DFT (r2SCAN) run on Ru3Ta2Zr (space group P4/mmm, no. 123), Ru-99 Moessbauer spectrometry finished: site-averaged isomer shift δIS (rel. to Ru metal) = 0.00 mm/s
DFT (r2SCAN) run on CaRu2 (space group Cmcm), 99Ru Mössbauer spectrum finished: site-averaged isomer shift δIS (rel. to Ru metal) = 0.16 mm/s
DFT (r2SCAN) run on RuLa3Ca (space group Cm, no. 8), Ru-99 Moessbauer spectrometry finished: site-averaged isomer shift δIS (rel. to Ru metal) = 0.27 mm/s
DFT (r2SCAN) run on Ru3Hf2Y (space group P4/mmm, no. 123), Ru-99 Moessbauer spectrometry finished: site-averaged isomer shift δIS (rel. to Ru metal) = -0.12 mm/s
DFT (r2SCAN) run on Ru3Mn8Mo (space group P3m1, no. 156), Ru-99 Moessbauer spectrometry finished: site-averaged isomer shift δIS (rel. to Ru metal) = -0.18 mm/s
DFT (r2SCAN) run on Ru3Co (space group Pmmn, no. 59), Ru-99 Moessbauer spectrometry finished: site-averaged isomer shift δIS (rel. to Ru metal) = 0.05 mm/s
DFT (r2SCAN) run on Ru5Hf4Sc (space group P4/mmm, no. 123), Ru-99 Moessbauer spectrometry finished: site-averaged isomer shift δIS (rel. to Ru metal) = -0.10 mm/s
DFT (r2SCAN) run on La4Ru2Ag (space group Cc), 99Ru Mössbauer spectrum finished: site-averaged isomer shift δIS (rel. to Ru metal) = 0.09 mm/s